[optB86b-vdW] CdI2-type zirconium ditelluride (remark: doubtful): mean density of states in a window of roughly ±0.4 eV centred on E_F = 0.317 states/eV per atom
[SCAN+rVV10] Ba2Mg6SiGe2 (space group Amm2, No. 38): mean density of states in a window of roughly ±0.4 eV centred on E_F = 0.353 states/eV per atom